Simulation summary

| compound | system | functional | remark | result |
|---|---|---|---|---|
| aqueous HF₂⁻ cleavage of the B-N bond of the B(NH₂)₂-NHB(NH₂)₂ cluster, a model of boron nitride | 3 further explicit waters, etchant at 1 mol/L, associative path | ωB97M-V/SMD//B3LYP-D4 | this method missed its lab check; the change with temperature is unreliable | Gibbs free energy barrier at 80 °C (largest rise from the reactants or any preceding minimum) 69.6 kJ mol⁻¹; lg(k/s⁻¹) per bond from Eyring theory at 80 °C and c(etchant) = 1 mol/L 2.6 |
| aqueous cleavage of the Si-N bond of Si(OPO(OH)2)(OH)2-NHSiH3 (a cluster model of nitride in phosphoric acid) by H2PO4⁻ | 3 further explicit waters, etchant at 1 mol/L, associative path | ωB97M-V/SMD//B3LYP-D4 | this method missed its lab check; the change with temperature is unreliable; ωB97M-V's Si-N barriers are far below those from measured etch rates | Gibbs free energy barrier at 80 °C (largest rise from the reactants or any preceding minimum) 35.6 kJ mol⁻¹; lg(k/s⁻¹) per bond from Eyring theory at 80 °C and c(etchant) = 1 mol/L 7.6; Gibbs free energy barrier at 160 °C (largest rise from the reactants or any preceding minimum) 37.1 kJ mol⁻¹; lg(k/s⁻¹) per bond from Eyring theory at 160 °C and c(etchant) = 1 mol/L 8.5 |
| Si–C scission (cluster: Si(OH)₃-CH₃, model for: low-k SiCOH, etchant: aq. F⁻) | 1 further explicit water, etchant at 1 mol/L, associative path | ωB97M-V/SMD//B3LYP-D4 | this method missed its lab check; the change with temperature is unreliable; B3LYP-D4 and ωB97M-V disagree, so the saddle may be misplaced; with so few waters the barrier may be far off | Gibbs free energy barrier at 80 °C (largest rise from the reactants or any preceding minimum) 135.5 kJ mol⁻¹; lg(k/s⁻¹) per bond from Eyring theory at 80 °C and c(etchant) = 1 mol/L -7.2 |
| neutral Si–N hydrolysis of Si(OH)₃-NHSiH₃ (Si3N4 cluster model) in water | 1 further explicit water, in pure water, associative path | ωB97M-V/SMD//B3LYP-D4 | this method missed its lab check; the change with temperature is unreliable; ωB97M-V's Si-N barriers are far below those from measured etch rates | Gibbs free energy barrier at 80 °C (largest rise from the reactants or any preceding minimum) 108.3 kJ mol⁻¹; log10 of the Eyring rate constant per bond (s⁻¹) in pure water at 80 °C -3.2; Gibbs free energy barrier at 160 °C (largest rise from the reactants or any preceding minimum) 122.3 kJ mol⁻¹; log10 of the Eyring rate constant per bond (s⁻¹) in pure water at 160 °C -1.8 |
| the aqueous cleavage of the Si-Si bond of Si(OH)2-Si on an edge of a ten-atom cage cut from silicon and capped with H, as on a (100) face (a cluster model of silicon) by acid hydrolysis with H3O⁺ | 3 further explicit waters, etchant at 1 mol/L, direct path with no adduct | ωB97M-V/SMD//B3LYP-D4 | this method missed its lab check; the change with temperature is unreliable; probably too high, as the hydronium must stay beside the bond | Gibbs free energy barrier at 80 °C (largest rise from the reactants or any preceding minimum) 133.1 kJ mol⁻¹; lg(k/s⁻¹) per bond from Eyring theory at 80 °C and c(etchant) = 1 mol/L -6.8; Gibbs free energy barrier at 160 °C (largest rise from the reactants or any preceding minimum) 151.8 kJ mol⁻¹; lg(k/s⁻¹) per bond from Eyring theory at 160 °C and c(etchant) = 1 mol/L -5.4 |
| Ge–O bond cleavage in GeH₃-OH by HF with H₃O⁺ in aqueous solution | 3 further explicit waters, etchant at 1 mol/L, its parts already together, associative path | ωB97M-V/SMD//B3LYP-D4 | this method missed its lab check; the change with temperature is unreliable | Gibbs free energy barrier at 80 °C (largest rise from the reactants or any preceding minimum) 18.8 kJ mol⁻¹; log10 of the Eyring rate constant per bond (s⁻¹) at 80 °C and 1 M preassociated etchant 10.1 |
| the aqueous cleavage of the Ge-Ge bond of GeH(GeH3)(OH)-GeH3 (a cluster model of germanium) by acid hydrolysis with H3O⁺ | 3 further explicit waters, etchant at 1 mol/L, direct path with no adduct | ωB97M-V/SMD//B3LYP-D4 | this method missed its lab check; the change with temperature is unreliable; probably too high, as the hydronium must stay beside the bond; ωB97M-V's barriers for Ge and SiGe are far above those from measured etch rates | Gibbs free energy barrier at 80 °C (largest rise from the reactants or any preceding minimum) 179.4 kJ mol⁻¹; lg(k/s⁻¹) per bond from Eyring theory at 80 °C and c(etchant) = 1 mol/L -13.7; Gibbs free energy barrier at 160 °C (largest rise from the reactants or any preceding minimum) 194.9 kJ mol⁻¹; lg(k/s⁻¹) per bond from Eyring theory at 160 °C and c(etchant) = 1 mol/L -10.5 |
| aqueous cleavage of the Si-O bond of SiF-O at a corner of the prism Si6O9, on the edge between its two triangles, whose other corners bear H (a cluster model of SiO2) by OH⁻ | 3 further explicit waters, etchant at 1 mol/L, associative path | ωB97M-V/SMD//B3LYP-D4 | this method missed its lab check; the change with temperature is unreliable | Gibbs free energy barrier at 80 °C (largest rise from the reactants or any preceding minimum) 57.8 kJ mol⁻¹; lg(k/s⁻¹) per bond from Eyring theory at 80 °C and c(etchant) = 1 mol/L 4.3 |
| Si-N bond breaking by acid hydrolysis (H₃O⁺ in water, Si3N4 cluster model Si(NH₂)₃-NH₂) | 4 further explicit waters, etchant at 1 mol/L, associative path | ωB97M-V/SMD//B3LYP-D4 | this method missed its lab check; the change with temperature is unreliable; ωB97M-V's Si-N barriers are far below those from measured etch rates | Gibbs free energy barrier at 80 °C (largest rise from the reactants or any preceding minimum) 36.1 kJ mol⁻¹; lg(k/s⁻¹) per bond from Eyring theory at 80 °C and c(etchant) = 1 mol/L 7.5; Gibbs free energy barrier at 160 °C (largest rise from the reactants or any preceding minimum) 33.9 kJ mol⁻¹; lg(k/s⁻¹) per bond from Eyring theory at 160 °C and c(etchant) = 1 mol/L 8.9 |
| water-induced Si–Br bond scission in the Si(SiH₃)₃–Br cluster model of post-halogen-etch Si in aqueous media | 4 further explicit waters, in pure water, associative path | ωB97M-V/SMD//B3LYP-D4 | this method missed its lab check; the change with temperature is unreliable; rough, as its top isn't a saddle | Gibbs free energy barrier at 80 °C (largest rise from the reactants or any preceding minimum) 40.9 kJ mol⁻¹; log10 of the Eyring rate constant per bond (s⁻¹) in pure water at 80 °C 6.8; Gibbs free energy barrier at 160 °C (largest rise from the reactants or any preceding minimum) 53.4 kJ mol⁻¹; log10 of the Eyring rate constant per bond (s⁻¹) in pure water at 160 °C 6.5 |
| the aqueous cleavage of the Ge-Si bond of GeH(OH)2-SiH3 (a cluster model of SiGe) by HF with H3O⁺ | 3 further explicit waters, etchant at 1 mol/L, its parts already together, associative path | ωB97M-V/SMD//B3LYP-D4 | this method missed its lab check; the change with temperature is unreliable; ωB97M-V's barriers for Ge and SiGe are far above those from measured etch rates | Gibbs energy of activation at 80 °C taken as the largest increase from the reactants or any preceding minimum on or off the reaction path 185.9 kJ mol⁻¹; log10 of the Eyring rate constant per bond (s⁻¹) at 80 °C and 1 M preassociated etchant -14.6 |
| Si-O bond-breaking step in wet etching of Ti silicate by aqueous HF plus H₃O⁺ (cluster model Si(OH)₃-OTi(OH)₃) | 3 further explicit waters, etchant at 1 mol/L, its parts already together, associative path | ωB97M-V/SMD//B3LYP-D4 | this method missed its lab check; the change with temperature is unreliable; the metal has fewer neighbors than in many solids, so may react far more easily than its film; the metal may hold too few waters; forms with a further bridge, which can be much lower, were left out | Gibbs free energy barrier at 80 °C (largest rise from the reactants or any preceding minimum) 30.7 kJ mol⁻¹; log10 of the Eyring rate constant per bond (s⁻¹) at 80 °C and 1 M preassociated etchant 8.3 |